## Ni2Al3 [P-3m1, trigonal], He bound to the Al vacancy, lowest-energy Al site
r²SCAN results
remark: not checked against measurements; a lower form may have been missed; includes the vacancy's move to another kind of site
log₁₀(N_vac/N_host) for a trapped He fraction of 0.5 at T = 100 °C: -3.5
log₁₀(N_vac/N_host) for a trapped He fraction of 0.5 at T = 400 °C: -2.7
log₁₀(N_vac/N_host) for a trapped He fraction of 0.5 at T = 800 °C: -2.3

## β-Si3N4 [P63/m, hexagonal], Mg-Si pair (Mg_Si–Si_N), charge -2, spin 1/2, on the N site with 3 Si at a mean 1.74 Å, about Cs symmetry, nucleus: Si with 2 Si at 2.21 Å and 1 Mg at 2.46 Å, part of the defect and with the most spin
DD-PBE0 on HSE06 geometries results
remark: the isotropic part lacks core polarization
²⁹Si isotropic hf coupling (A_xx + A_yy + A_zz)/3: -50.0 MHz
axial spin-dipolar term b of the ²⁹Si A-tensor (A∥ = a_iso + 2b): -72.1 MHz